Within PET-MAD-S 1.6+D3(BJ) (machine-learned potential), ZrSSe (space group P3m1) (+2% biaxial strain in the (0001) plane) is found to have an energy relative to the unstrained cell of 8.934 meV/atom and a mean in-plane stress, positive in tension of 2.881 GPa.

CaInAlGe2 (space group P3m1) (on the lattice of SrInAlGe2) was studied in HSE, where its lowest optical phonon at the zone centre (negative if imaginary) equals 57.92 cm⁻¹.

Within LDA (VWN), RhNiAs (space group F$\bar{4}$3m, No. 216) is found to have a theoretical band gap of 0.00 eV.

Within HSE, Be$_2$Zn$_4$Se$_2$TeS$_3$ (space group Cm, No. 8) is found to have a density of 4.491 g/cm³, a mean distance to the nearest neighbour of 2.289 Å, a lattice constant a of 20.10 Å, a lattice constant b of 3.861 Å, a lattice constant c of 6.680 Å and a β of the conventional cell of 109.4 °.

Within MACE-MPA-0 (machine-learned potential), La$_2$Co$_4$ZnGe$_3$ (space group P$\bar{4}$m2, No. 115) is found to have a lowest optical phonon at the zone centre (negative if imaginary) of 72.51 cm⁻¹.

TlInZnSiTe$_4$ (space group I222, No. 23) (uniaxial [100] strain of +1%) was studied in HSE, where its lattice constant a equals 6.864 Å, its lattice constant b equals 8.485 Å, its lattice constant c equals 8.539 Å, its density equals 6.165 g/cm³, its mean distance to the nearest neighbour equals 2.778 Å and its shortest distance from Zn to its first shell of neighbours equals 2.700 Å.

Within GGA-PBEsol, tetragonal rutile VO$_2$ (at 2.5 GPa) is found to have a density of states within about 0.2 eV of the Fermi level of 0.499 states/eV per atom, a spin polarisation near the Fermi level of 79.13 % and a largest spin moment on one atom of 0.852 μB.

Within DFT-LDA, SnHgS$_2$ (space group P3m1, No. 156) (+1.5% [11$\bar{2}$0] uniaxial strain, lateral dimensions fixed) is found to have a theoretical band gap of 0.27 eV.

VCu (space group P2$_1$/m, No. 11) was studied in GGA-PBEsol, where its volume equals 12.1 Å³ per atom.

Within HSE, CrNi$_4$ (space group I4/m, No. 87) is found to have a theoretical band gap of 0.00 eV.

Within SOGGA, CaMgH$_2$N$_2$ (space group Pnnm, No. 58) (remark: doubtful: the cell and its end members may not have kept one structure) is found to have an energy of mixing from MgHN and CaHN in the Ama2 structure of 65.79 meV/atom.

Within HSE, NaLiPd3O4 (space group Imm2) is found to have a volume of 12.0 Å³ per atom.

Pt3O8 (space group R-3) was studied in vdW-DF2, where its formation energy equals -0.51 eV per atom.

Ti$_4$CN$_3$ (space group Cmmm, No. 65) was studied in DFT-LDA, where its volume equals 9.3 Å³ per atom.

Sc$_3$CoRuNi (space group I4/mmm, No. 139) was studied in HSE, where its theoretical band gap equals 0.00 eV.

Within HSE, Rb4SeTe (space group R-3m) is found to have an electron effective mass of 0.32 electron masses.

Within vdW-DF2, Ti$_4$IrAu (space group P4/mmm, No. 123) is found to have a volume of 17.3 Å³ per atom.

In$_3$Ga$_2$Al$_2$As$_7$ (space group I$\bar{4}$m2, No. 119) was studied in DD-PBE0+SOC, where its theoretical band gap equals 0.68 eV.

Within HSE, LaAgSi (space group I41md) (-1.2% biaxial strain in the (001) plane) is found to have a lowest optical phonon at the zone centre (negative if imaginary) of 65.94 cm⁻¹.

GeSi$_6$C (space group R3m, No. 160) (at 5 GPa) was studied in GGA-PBEsol, where its volume equals 17.2 Å³ per atom.

Within PET-OMat-S (machine-learned potential), NaInGa2S4 (space group I4/m) is found to have a volume of 24.6 Å³ per atom.

Within r²SCAN, In4Al2As3Sb3 (space group P3m1) (on the lattice of In4Al2P3Sb3) is found to have a lowest optical phonon at the zone centre (negative if imaginary) of 24.92 cm⁻¹.

tetragonal InGaAl2P4 (space group I-4) was studied in DFT-LDA, where its energy of mixing from InAlP2 and GaAlP2 in the I-42d structure equals 6.769 meV/atom.

Within GGA-PBEsol, MgGeP$_2$ (space group I$\bar{4}$2d, No. 122) (uniaxial [001] strain of +1.6%) is found to have a static dielectric constant of 12.1.

Co$_4$Al$_3$Si (space group P4/mmm, No. 123) was studied in DFT-LDA, where its density of states within about 0.2 eV of the Fermi level equals 0.717 states/eV per atom, its spin polarisation near the Fermi level equals 2.59 % and its largest spin moment on one atom equals 0.137 μB.

Pt2PdGe (space group Fmmm) (on the lattice of Pt2NiGe) was studied in optB88-vdW (remark: doubtful: the average over energy may be far from the value at the Fermi level itself, and can even change the other way), where its density of states within about 0.2 eV of the Fermi level equals 0.233 states/eV per atom.

Ti$_2$MoSn (space group P4/mmm, No. 123) was studied in PET-OMat-S (machine-learned potential) (remark: without LO-TO splitting), where its highest zone-center phonon equals 270 cm⁻¹.

Ta$_2$NiIrPt$_2$Zn$_2$ (space group C222, No. 21) was studied in r²SCAN, where its longest distance from Pt to its first shell of neighbours equals 2.815 Å.

Au$_2$CdGeS$_3$Se (space group Cm, No. 8) was studied in SevenNet-0 (machine-learned potential), where its volume equals 24.9 Å³ per atom.

Within DFT-LDA, CaCo2SiSb (space group I4mm) (+2.4% biaxial strain in the (001) plane, other dimensions held) is found to have a theoretical band gap of 0.00 eV.

Within DFT-LDA, AlB$_3$N$_4$ (space group Cm, No. 8) (+1.6% [100] uniaxial strain, lateral dimensions fixed) is found to have a theoretical band gap of 2.47 eV.

ZnNbPt$_2$ (space group P4/mmm, No. 123) was studied in LAK, where its density of states within about 0.2 eV of the Fermi level equals 0.380 states/eV per atom.